First-principles data

| crystal | space group | system | functional | formation energy in the +1 charge state with the Fermi level at the valence band maximum [eV] | formation energy in the -1 charge state with the Fermi level at the valence band maximum [eV] |
|---|---|---|---|---|---|
| SbAsTeSe2 | No. 160 | Sn_{Sb} center, growth conditions giving the lowest defect formation energy | r2SCAN+rVV10 with HSE06 band edges | 0.04 | 0.36 |